Simulation summary

## intermetallic Ag<sub>4</sub>Cu<sub>5</sub>, thin (001)-oriented layer, ~12 Å slab cut parallel to {531} of the cubic parent structure, with Rh occupying the outermost Ag sites
DFT-HSE06 results
calculated band gap: 0.00 eV

## mercury magnesium cadmium telluride Hg<sub>2</sub>MgCd<sub>5</sub>Te<sub>8</sub> (Pm, monoclinic)
DFT-r2SCAN results
hole eff. mass (directional harmonic avg.): 0.150 m0
enthalpy of mixing ΔH<sub>mix</sub> from the R3m end members HgCd<sub>3</sub>Te<sub>4</sub> and HgMg<sub>3</sub>Te<sub>4</sub>: 0.647 meV atom⁻¹

## silver aluminum gallium telluride Ag<sub>4</sub>AlGa<sub>3</sub>Te<sub>8</sub> (P1, triclinic)
DFT-r2SCAN results
cell volume per atom: 30.0 A^3/atom

## ordered GaSe<sub>0.375</sub>S<sub>0.625</sub> (P1, triclinic), neutral S vacancy (V<sub>S</sub>) (site 2 of 5), 32-atom supercell, elemental reference states
DFT (LDA) results
remark: doubtful: it includes the strain energy of another functional's geometry
formation energy: 3.33 eV

## ordered Sr<sub>0.25</sub>Ca<sub>0.75</sub>Se (Imma, orthorhombic)
DFT-PBEsol results
hole eff. mass (directional harmonic avg.): 0.381 m0

## Cu<sub>2</sub>MgSiSe<sub>4</sub> (I-42m, tetragonal)
LAK results
calculated widest DOS gap near the Fermi level E<sub>F</sub>: 1.548 eV
calculated energy gap between occupied and unoccupied states: 1.548 eV

## barium gallium aluminum germanide Ba<sub>2</sub>Ga<sub>3</sub>Al<sub>4</sub>Ge (P-4m2, tetragonal)
DFT-HSE06 results
electronic DOS in a window of about ±0.4 eV centered on the Fermi energy: 0.216 states/eV per atom

## alpha-MnMoO4 (C2/m), Al substituting for Mn (site 2 of 2), 25% Al
MGGAC results
remark: not the ground state
total spin magnetic moment of the cell: 16 Bohr magnetons
largest atomic spin magnetic moment: 4.475 Bohr magnetons

## ordered Sn<sub>0.0625</sub>Si<sub>0.4375</sub>Ge<sub>0.5</sub> (P-42m, tetragonal), neutral Si vacancy (V<sub>Si</sub>) (site 2 of 4), 32-atom supercell, elemental reference states
DFT-HSE06 results
remark: doubtful: it includes the strain energy of another functional's geometry
formation energy: 3.06 eV

## LaCuCoP2 (I-4m2)
MACE-MPA-0 (machine-learned potential) results
remark: doubtful: it relaxed to a cell whose proportions differ from the given one's by over 8%
VRH shear modulus G: 41.23 GPa
aggregate Young's modulus Y (VRH): 109.0 GPa
elastic stiffness c11: 212.2 GPa
elastic stiffness c12: 67.45 GPa
elastic stiffness c13: 86.39 GPa
elastic stiffness c33: 93.37 GPa

## intermetallic SrPdAg<sub>4</sub> (P-6m2, hexagonal), neutral interstitial O (O<sub>i</sub>), 36-atom supercell, elemental reference states
MACE-MPA-0 (machine-learned potential) results
formation energy: -1.86 eV

## yttrium nitride Y<sub>5</sub>N (R-3m, rhombohedral), (11-20) surface plane, 3.5 Å thick film
HSEsol results
calculated band gap: 0.00 eV

## intermetallic Mg<sub>4</sub>La<sub>2</sub>PtAg (Amm2, orthorhombic), (010) surface plane, 11.0 Å thick film
rMGGAC results
electronic DOS in a window of about ±0.2 eV centered on the Fermi energy: 0.599 states/eV per atom

## intermetallic LaAgCu (C2/m, monoclinic)
DFT-r2SCAN results
unit-cell parameter a: 10.27 Å
b-axis lattice constant: 4.310 Å
lattice constant c: 7.368 Å
D<sub>calc</sub>: 7.803 g/cm³
mean NN distance: 2.738 Å
∠(a, c) of the conventional cell: 125.9 degrees

## Cd2Zn3Se2Te3 (Cm)
DFT-HSE06 results
calculated widest DOS gap near the Fermi level E<sub>F</sub>: 1.797 eV
calculated energy gap between occupied and unoccupied states: 1.797 eV

## SrAg2GeSi (I4mm), (100) surface, 8.7 Å film
DFT-r2SCAN results
mean NN distance: 2.617 Å
slab thickness between the outermost nuclei: 7.115 Å
smallest interatomic separation: 2.325 Å